| Compound | Space group | System | Method | Result |
|---|---|---|---|---|
| GaP (gallium(III) phosphide) | - | Zn–Zn complex (Zn(Ga)–Zn(Ga)) | HSE | binding energy (positive if they attract) (Zn_Ga(-1) + Zn_Ga(-1) + 2 h⁺ → Zn_Ga–Zn_Ga(0)) 0.12 eV; binding energy (positive if they attract) (Zn_Ga(-1) + Zn_Ga(-1) + h⁺ → Zn_Ga–Zn_Ga(-1)) 0.02 eV; binding energy (positive if they attract) (Zn_Ga(-1) + Zn_Ga(-1) → Zn_Ga–Zn_Ga(-2)) -0.35 eV |
| rhombohedral In6Bi(11-20) slab | R-3 | outermost layer a half-occupied layer of Bi, subsurface In | r²SCAN | tensile surface stress averaged over directions -0.1 N/m |